Calculated properties

compound  space group  system  functional  mean isomer shift against CaSnO3 or SnO2 [mm/s]
AuSn5  Cmmm  119Sn Mössbauer spectroscopy  r2SCAN  2.87
AgSn2SbTe4  P2/m  119Sn Mössbauer spectroscopy  r2SCAN+rVV10  3.29